{"compound": "ZnPt3O6", "space_group": "Cmmm", "method": "DFT-r2SCAN", "total (electronic + ionic) dielectric constant": 15.6}
{"compound": "IrS2", "space_group": "Pnma", "method": "DFT-r2SCAN", "total (electronic + ionic) dielectric constant": 16.2}